{"compound": "vacancy-ordered double perovskite cesium tellurium iodide", "system": "neutral vacancy on the I sublattice (VI), 36-atom host supercell", "method": "r²SCAN", "average outward relaxation of the first-neighbor shell around the defect [Å]": -0.167, "displacement d_max of the most displaced host atom [Å]": 0.182}
{"compound": "orthorhombic As2 S2 Ti7", "space_group": "Imm2, No. 44", "system": "neutral vacancy on the Ti sublattice (VTi) (3-fold site), 33-atom host supercell", "method": "r²SCAN", "average outward relaxation of the first-neighbor shell around the defect [Å]": -0.144, "displacement d_max of the most displaced host atom [Å]": 0.169}
{"compound": "TiNbCo5Al", "space_group": "Pmm2", "system": "neutral Nb-on-Ti antisite, 32-atom cell", "method": "r²SCAN", "average outward relaxation of the first-neighbor shell around the defect [Å]": 0.016, "displacement d_max of the most displaced host atom [Å]": 0.031}
{"compound": "cubic Li1 O6 Ru1 Sr2", "space_group": "Fm-3m, No. 225", "system": "neutral vacancy on the Li sublattice (VLi), 40-atom host supercell", "method": "r²SCAN", "average outward relaxation of the first-neighbor shell around the defect [Å]": 0.036, "displacement d_max of the most displaced host atom [Å]": 0.036}
{"compound": "In3Al3P5As", "space_group": "Pmm2", "system": "neutral As-on-P antisite (site 4 of 5), 24-atom cell", "method": "r²SCAN", "average outward relaxation of the first-neighbor shell around the defect [Å]": 0.056, "displacement d_max of the most displaced host atom [Å]": 0.059}
{"compound": "trigonal ordered Sn₀.₀₆₂₅Si₀.₄₃₇₅Ge₀.₅", "space_group": "P3m1, No. 156", "system": "neutral Sn-on-Si antisite (SnSi) (site 1 of 3), 32-atom host supercell", "method": "r²SCAN", "average outward relaxation of the first-neighbor shell around the defect [Å]": 0.142, "displacement d_max of the most displaced host atom [Å]": 0.180}
{"compound": "rhombohedral Al4 La1 Pd2 Ru1", "space_group": "R-3m, No. 166", "system": "neutral Al-on-La antisite (AlLa), 32-atom host supercell", "method": "r²SCAN", "average outward relaxation of the first-neighbor shell around the defect [Å]": -0.116, "displacement d_max of the most displaced host atom [Å]": 0.122}
{"compound": "tetragonal Ca1 Ga2 Pt2", "space_group": "P4/nmm, No. 129", "system": "neutral Pt-on-Ca antisite (PtCa), 30-atom host supercell", "method": "r²SCAN", "average outward relaxation of the first-neighbor shell around the defect [Å]": -0.032, "displacement d_max of the most displaced host atom [Å]": 0.134}
{"compound": "tetragonal Ga1 Rh2 Ta1", "space_group": "P4/mmm, No. 123", "system": "neutral vacancy on the Ga sublattice (VGa), 32-atom host supercell", "method": "r²SCAN", "remark": "doubtful: the result may have an error that comes from the set-up or the analysis", "average outward relaxation of the first-neighbor shell around the defect [Å]": -0.016}
{"compound": "monoclinic Cl1 N3 Pb1", "space_group": "P2₁/m, No. 11", "system": "neutral vacancy on the N sublattice (VN) (site 3 of 3), 40-atom host supercell", "method": "HSE", "average outward relaxation of the first-neighbor shell around the defect [Å]": -0.272, "displacement d_max of the most displaced host atom [Å]": 0.428}
{"compound": "MnPt4PdAs", "space_group": "P4/mmm", "system": "neutral Pd vacancy, 28-atom cell", "method": "r²SCAN", "average outward relaxation of the first-neighbor shell around the defect [Å]": -0.042, "displacement d_max of the most displaced host atom [Å]": 0.065}
{"compound": "orthorhombic Mo1 Te8 Ti1 W2", "space_group": "Pmm2, No. 25", "system": "neutral Ti-on-Te antisite (TiTe) (next to 1 Mo and 2 W), 24-atom host supercell", "method": "r2SCAN+rVV10", "average outward relaxation of the first-neighbor shell around the defect [Å]": -0.056, "displacement d_max of the most displaced host atom [Å]": 0.104}
{"compound": "tetragonal Ag1 Mg4 Y5", "space_group": "P4/mmm, No. 123", "system": "neutral vacancy on the Y sublattice (VY) (site 2 of 3), 40-atom host supercell", "method": "r²SCAN", "average outward relaxation of the first-neighbor shell around the defect [Å]": -0.229, "displacement d_max of the most displaced host atom [Å]": 0.249}
{"compound": "Zr5Sb3S", "space_group": "P-31m", "system": "neutral S vacancy, 54-atom cell", "method": "r²SCAN", "average outward relaxation of the first-neighbor shell around the defect [Å]": -0.094, "displacement d_max of the most displaced host atom [Å]": 0.259}
{"compound": "orthorhombic Mo2 Ni1 Rh1", "space_group": "Pmmm, No. 47", "system": "neutral vacancy on the Ni sublattice (VNi), 32-atom host supercell", "method": "r²SCAN", "average outward relaxation of the first-neighbor shell around the defect [Å]": -0.005, "displacement d_max of the most displaced host atom [Å]": 0.105}
{"compound": "Ag7Sn", "space_group": "Fm-3m", "system": "neutral Ag-on-Sn antisite, 32-atom cell", "method": "r²SCAN", "average outward relaxation of the first-neighbor shell around the defect [Å]": -0.032, "displacement d_max of the most displaced host atom [Å]": 0.032}
{"compound": "monoclinic Al1 N6 Sc4 Y1", "space_group": "Cm, No. 8", "system": "neutral vacancy on the Sc sublattice (VSc) (site 4 of 4), 24-atom host supercell", "method": "r²SCAN", "average outward relaxation of the first-neighbor shell around the defect [Å]": 0.097, "displacement d_max of the most displaced host atom [Å]": 0.148}
{"compound": "tetragonal As4 Au1 La2 Pd3", "space_group": "P-4m2, No. 115", "system": "neutral vacancy on the Pd sublattice (VPd) (5-fold site), 30-atom host supercell", "method": "r²SCAN", "average outward relaxation of the first-neighbor shell around the defect [Å]": -0.125, "displacement d_max of the most displaced host atom [Å]": 0.231}
{"compound": "monoclinic ordered Sn₀.₂₅Ge₀.₇₅Se₀.₂₅Te₀.₇₅", "space_group": "Cm, No. 8", "system": "neutral Ge-on-Sn antisite (GeSn), 48-atom host supercell", "method": "HSE", "average outward relaxation of the first-neighbor shell around the defect [Å]": -0.088, "displacement d_max of the most displaced host atom [Å]": 0.163}
{"compound": "trigonal Cl2 La2 Pb1", "space_group": "P-3m1, No. 164", "system": "neutral Cl-on-Pb antisite (ClPb), 30-atom host supercell", "method": "r2SCAN+D3(BJ)", "average outward relaxation of the first-neighbor shell around the defect [Å]": 0.275, "displacement d_max of the most displaced host atom [Å]": 0.301}
{"compound": "Ta5Nb3C2N2", "space_group": "P3m1", "system": "neutral N vacancy (next to 6 Ta), 48-atom cell", "method": "r²SCAN", "average outward relaxation of the first-neighbor shell around the defect [Å]": -0.007, "displacement d_max of the most displaced host atom [Å]": 0.013}
{"compound": "hexagonal Bi2 Ru1 Sc6", "space_group": "P-62m, No. 189", "system": "neutral vacancy on the Bi sublattice (VBi), 27-atom host supercell", "method": "r²SCAN", "average outward relaxation of the first-neighbor shell around the defect [Å]": -0.023, "displacement d_max of the most displaced host atom [Å]": 0.165}
{"compound": "monoclinic ordered Ga₀.₅Al₀.₅P", "space_group": "P2/m, No. 10", "system": "neutral P-on-Ga antisite (PGa), 48-atom host supercell", "method": "r²SCAN", "average outward relaxation of the first-neighbor shell around the defect [Å]": 0.018, "displacement d_max of the most displaced host atom [Å]": 0.065}
{"compound": "Rb2H2SeO2Cl4", "space_group": "Cmc21", "system": "neutral H vacancy (site 1 of 2), 44-atom cell", "method": "GGA-PBEsol", "average outward relaxation of the first-neighbor shell around the defect [Å]": 0.946, "displacement d_max of the most displaced host atom [Å]": 0.983}